Compound & Space group & System & Functional & Remark & Result \\
\hline
Ag5InSn & P21/m & slab: large & RPBE & relaxed again to a volume 8% larger than its try's & adsorption energy of H by RPBE 0.347 eV; adsorption energy of CO by RPBE 0.05 eV; adsorption energy of H less that of CO by RPBE 0.30 eV \\
cubic PbHg$_7$Cd$_{24}$Se$_{32}$ & P-43m & - & r2SCAN+rVV10 & - & formation energy -0.6 eV/atom \\
orthorhombic BaPbGeO$_4$(010) surface & P2$_1$2$_1$2$_1$ & - & HSE06, as a correction to r2SCAN & about 0.8 eV less on a face of like energy & electron affinity by HSE06 2.25 eV; ionisation energy by HSE06 at the most stable face 7.02 eV \\
orthorhombic TiTa$_4$W$_3$(001) surface & Pmmm & - & r²SCAN & - & surface energy 2.8 J/m2 \\
monoclinic Cd$_2$Sn$_2$Sb$_3$As & C2 & - & r2SCAN+rVV10 & - & formation energy -0.1 eV/atom \\
orthorhombic Zr$_4$BN$_3$(201) surface & Cmmm & - & r²SCAN & - & surface energy 1.5 J/m2 \\
orthorhombic TmAuAl$_2$(131) surface & Cmcm & - & r²SCAN & - & work function 4.1 eV \\
orthorhombic Pt$_2$Al(210) surface & Pnma & - & r²SCAN & - & work function 5.1 eV \\
trigonal ordered Ga$_{0.5}$Al$_{0.5}$N & P3m1 & - & evGW0 & - & calculated band gap 4.9 eV \\
tetragonal BaSc$_2$Bi$_2$O & P4/mmm & - & r²SCAN & - & volume 26 Å³/atom \\
tetragonal ZrMoO$_4$(101) surface & I4$_1$/amd & - & r2SCAN+rVV10 & - & surface energy 1.6 J/m2 \\
BiScTe3 & R3m & - & r2SCAN+D4 & - & shear modulus 19 GPa; Young's modulus 47 GPa \\